First-principles data

At the optB88-vdW//r²SCAN+rVV10 level, the reaction O-H* + SiH2I2 → O-SiHI2* + H2 at a full inhibitor layer of (dimethylamino)trimethylsilane (bound by SiMe3(NMe2) + H* → SiC3H9* + C2H7N; 2.8 per nm²), less one molecule per cell, on OH-terminated amorphous SiO2 (4.1 OH nm⁻²) (1.45 nm² cell) (remark: not checked against measurements; one patch of a glass that a learned potential made; the slab has a lower form) shows a reaction energy from the separated reactants to the adsorbed products of -0.92 eV and a reaction energy to the fully separated products, referenced to the separated reactants of -0.81 eV.
According to RPBE//r²SCAN+rVV10, the reaction C5H9O2* → C4H9* + CO2 at a full inhibitor layer of pivalic acid (bound by tBuCOOH → C5H9O2* + ½ H2; 3.9 per nm²) on TiN (100), bare (1.78 nm² cell) (remark: r2SCAN+rVV10 missed its lab check on layers' densities and losses) has a reaction energy to the separated products of 1.15 eV.
According to rev-vdW-DF2//r²SCAN+rVV10, the reaction C8H17S* + H2O → OctSH + OH* at a full inhibitor layer of 1-octanethiol (bound by OctSH → C8H17S* + ½ H2; 6.1 per nm²) on bare Cu(111) (1.48 nm² cell) (remark: r2SCAN+rVV10 missed its lab check on layers' densities and losses) has a reaction energy from the separated reactants to the adsorbed products of 0.89 eV, a reaction energy to the fully separated products, referenced to the separated reactants of 2.27 eV, a ΔE_rxn (separated reactants → separated products, surface annealed) of 2.07 eV and an E_des of the gaseous product of 1.37 eV.
According to rev-vdW-DF2//r²SCAN+rVV10, the reaction Hf(MeCp)2Me2 → C14H19Hf* + H* (by C-H scission; Hf(MeCp)2Me2 = dimethylbis(methylcyclopentadienyl)hafnium) at a full inhibitor layer of butanethiol (bound by BuSH → C4H9S* + ½ H2; 6.1 per nm²), less one molecule per cell, on bare tungsten(110) (1.48 nm² cell) (remark: not checked against measurements; a product has no bond to the surface, and might desorb; the reference layer relaxed to a lower form) has a reaction energy from the separated reactants to the adsorbed products of 0.67 eV.
At the ωB97M-V//r²SCAN+rVV10 level, the reaction [CHO2]* + Hf(NMe2)4 → NMe2* + [CHO2]Hf(NMe2)3* (Hf(NMe2)4 = tetrakis(dimethylamido)hafnium) at a full inhibitor layer of HCOOH (bound by HCOOH + OH* → CHO2* + H2O; 6.7 per nm²), less one molecule per cell, on OH-terminated amorphous HfO2 (6.7 OH nm⁻²) (1.19 nm² cell) (remark: not checked against measurements; one patch of a glass that a learned potential made) shows a reaction energy from the separated reactants to the adsorbed products of -1.84 eV.
According to rev-vdW-DF2//r²SCAN+rVV10, the reaction Ru(tmm)(CO)3 → Ru(tmm)(CO)2* + CO (Ru(tmm)(CO)3 = tricarbonyl(trimethylenemethane)ruthenium) at a full inhibitor layer of aniline (bound by aniline → aniline*; 0.9 per nm²) on amorphous Al2O3 with 7.2 × 10¹⁴ F atoms/cm² (1.11 nm² cell) (remark: not checked against measurements; one patch of a glass that a learned potential made; the slab has a lower form) has a reaction energy from the separated reactants to the adsorbed products of 1.00 eV and a reaction energy to the fully separated products, referenced to the separated reactants of 1.20 eV.
At the ωB97M-V//r²SCAN+rVV10 level, the reaction Ru(EtCp)* + H2 → RuH* + EtCpH on amorphous Si3N4 with 4.3 NH2 and 4.3 NH per nm², carrying the product of N-H* + Ru(EtCp)(NC4H4) → N-Ru(EtCp)* + pyrrole (1.16 nm² cell) (remark: not checked against measurements; its edge-sharing tetrahedra may be unusually reactive; one patch of a glass that a learned potential made; the precursor's own reaction is doubtful; the slab has a lower form) shows a reaction energy from the separated reactants to the adsorbed products of 0.66 eV, a reaction energy to the fully separated products, referenced to the separated reactants of 3.00 eV, a ΔE_rxn (separated reactants → separated products, surface annealed) of 2.78 eV and an E_des of the gaseous product of 2.34 eV.
According to r²SCAN+rVV10, the reaction HfCl4 → HfCl3* + Cl* at a full inhibitor layer of 1,3-diisopropylimidazol-2-ylidene (bound by IiPr → C9H15N2* + ½ H2; 1.9 per nm²) on bare Ru(0001) (1.57 nm² cell) (remark: not checked against measurements; the inhibitors move aside, over an unknown barrier) has a reaction energy from the separated reactants to the adsorbed products of -0.93 eV.
At the optB88-vdW//r²SCAN+rVV10 level, the reaction MoCl5 → MoCl4* + Cl* at a full inhibitor layer of butylphosphonic acid (bound by BuPO3H2 → PC4H10O3* + H*; 2.8 per nm²), less one molecule per cell, on OH-terminated wz-CoO(0001), 5.7 bridge-bonded OH per nm², a model for cobalt's native oxide (1.40 nm² cell) (remark: not checked against measurements; a surface atom is drawn up, over an unknown barrier; in the adsorbed product the ligand only bridges to the surface; this method nearly closes the oxide's gap) shows a reaction energy from the separated reactants to the adsorbed products of -2.52 eV.